{"formula": "W2S3Te", "sg": "Pmc21", "xc": "HSE06@PBE", "calculated direct band gap [eV]": 1.714}
{"formula": "YGaO3", "sg": "R-3c", "xc": "SevenNet-l3i5 (machine-learned potential)", "average volume per atom [Å³/atom]": 11.4}